Calculated properties

When gaseous TaH3 (name: tantalum trihydride) is calculated with ωB97X-D3(BJ), the shortest Ta-H distance (center to ligand) is 1.786 Å, the longest Ta-H distance (center to ligand) is 1.806 Å, the smallest H-Ta-H angle is 116 degrees and the largest H-Ta-H angle is 122 degrees.
When gaseous TaH5⁺ (doublet, rearranged, cation of: tantalum pentahydride) is calculated with ωB97X-D3(BJ), the shortest Ta-H distance is 1.726 Å.